Simulation summary

PbPdTi (F-43m) by MACE-MPA-0 (machine-learned potential) → polycrystalline P-wave velocity 3.551 km s⁻¹, aggregate shear-wave velocity VS 1.627 km s⁻¹, Debye temperature (elastic) 197.6 K
Ta2PtAl3 (R-3m) by MACE-MPA-0 (machine-learned potential) → polycrystalline shear modulus in the Voigt-Reuss-Hill approximation 100.1 GPa, E_VRH 258.9 GPa, elastic stiffness coefficient c11 343.9 GPa, elastic stiffness coefficient c12 152.1 GPa, elastic stiffness coefficient c13 130.5 GPa, elastic stiffness coefficient c33 366.7 GPa